Simulation summary

r2SCAN+rVV10 predicts that a C atom (in C4F5; bonded to 2 C, and to Si of the surface) of reacted hexafluorobutadiene (split into C4F5 (on Si) and F (on Si)) on Si(100)-(2×1), with one H on each dimer atom (coverage 0.85 per nm²) (remark: other products may be lower) has a length of the shortest carbon–carbon bond of 1.33 Å, a C-C bond length (max) of 1.45 Å, a C(adsorbate)-Si(surface) bond distance of 1.88 Å and a z coordinate relative to the highest non-hydrogen atom of the slab without adsorbate of 1.9 Å.
r2SCAN+rVV10 gives a C atom (in C5H8O2; bonded to 2 C and O) of reacted acetylacetone (enol) (turned into C6H11O2 (with CH3 from the slab, on Si)) on (101) surface of α-cristobalite SiO2 with Si-CH3 groups at a coverage of 4.9 nm⁻² (0.61 nm⁻² coverage) (remark: other products may be lower) a length of the shortest carbon–carbon bond of 1.34 Å, a C-C bond length (max) of 1.48 Å, an internuclear distance of the carbon-oxygen bond of 1.36 Å and a z coordinate relative to the highest non-hydrogen atom of the slab without adsorbate of 1.0 Å.